DFT results

formula  case  method  remark  result
reaction HBr + InCl2(PH2)(H2O) → PH3 + InBrCl2(H2O) in aqueous solution  1 M undissociated species in pure water, implicit solvent only  DLPNO-CCSD(T)/CBS//B3LYP-D4 plus ωB97M-V/SMD solvation  checked against only a few measurements  Gibbs energy of reaction at 25 °C -65.2 kJ/mol
tetragonal (P42/nmc) HfO2 with Al on 12.5% of the cation sites and Ta on 12.5% of the cation sites  stress-free, one quasi-random Hf24Al4Ta4O64 cell  HSE06 on r2SCAN+rVV10 geometries  not checked against measurements; the tetragonal cell is distorted, and is tetragonal only on average  theoretical band gap (counting any defect levels) 5.26 eV
clean α-Al2O3(0001)  O atom (bonded to O and Al of the surface) of adsorbed atomic O, surface coverage 0.73 nm⁻²  r2SCAN ΔSCF on r2SCAN+rVV10 geometries  -  initial-state part of the O 1s shift (relative to the substrate's own line) 1.63 eV
amorphous SiBCN with 8% H (modelled as Si28B24N54C8H10)  reaction Si-C + H2O → Si-OH + H-C of one molecule with one Si-C bond, at one 1.81 Å bond picked as typical, with the attacked Si bonded to 2 N and 2 C, and the leaving C to 2 B and 2 Si at angles of 81°, 104° and 132° to the bond  r2SCAN+rVV10  this method missed its lab check on reaction energies; the glass is a bond-switching model; other bonds change too; this glass's gap and easiest reactions may be those of defects; the attacked bond doesn't fully break  free energy of reaction (each gas at 1 bar, 25 °C) 2.73 eV; free energy of reaction (each gas at 1 bar, 400 °C) 3.37 eV; free energy of reaction (each gas at 1 bar, 900 °C) 4.17 eV